Computed values

| Formula | Symmetry | Case | Theory | Result |
|---|---|---|---|---|
| IrNiSi2 | Pmc2_1 | - | r²SCAN-L | heat of formation -0.52 eV/atom |
| CaReF6 | R-3 | +2% biaxial strain in the (11-20) plane | HSEsol | mean atomic volume 18.4 Å3/atom |
| Pb4SnSTe4 | R-3m | (10-10) in-plane biaxial strain of -1% | HSE06 hybrid DFT | mean atomic volume 32.0 Å3/atom |
| GaAlAs2 | Pmm2 | - | HSE06 hybrid DFT | calculated band gap Eg 2.02 eV |